Computed values

Compound; Space group; Case; Theory; Result
ordered Sn1.5Si1.5Pb; P3m1; -; PET-OMat-S (machine-learned potential); lowest zone-center optical phonon frequency (negative if imaginary) 27.71 cm-1
KRhO2; R3m; -; MACE-MPA-0 (machine-learned potential); lowest zone-center optical phonon frequency (negative if imaginary) 96.13 cm-1
YScAu2Ge2; P3m1; -0.8% biaxial strain in the (0001) plane; r2SCAN meta-GGA; lowest zone-center optical phonon frequency (negative if imaginary) 69.31 cm-1
Li2Mg2TlGaO6; C2; +1.5% biaxial strain in the (001) plane, other dimensions held; GGA-PBEsol; "lowest zone-center optical phonon frequency (negative if imaginary) 119.4 cm-1; average high-frequency dielectric constant 4.535; orientationally averaged refractive index in the long-wavelength limit 2.130"
Ag2ZnGeTe4; I-42m; -; r2SCAN meta-GGA; lowest zone-center optical phonon frequency (negative if imaginary) 33.71 cm-1
YGaAl3N5; Imm2; on the lattice of InGaAl3N5; GGA-PBEsol; "lowest zone-center optical phonon frequency (negative if imaginary) 80.20 cm-1; average high-frequency dielectric constant 5.641; orientationally averaged refractive index in the long-wavelength limit 2.375"
Ta6Ge2P; P-62m; -; GGA-PBEsol; lowest zone-center optical phonon frequency (negative if imaginary) 63.20 cm-1
Cs2SrCdCl6; Fm-3m; -0.8% biaxial strain in the (110) plane; GGA-PBEsol; "lowest zone-center optical phonon frequency (negative if imaginary) -38.69 cm-1; average high-frequency dielectric constant 2.987; orientationally averaged refractive index in the long-wavelength limit 1.728"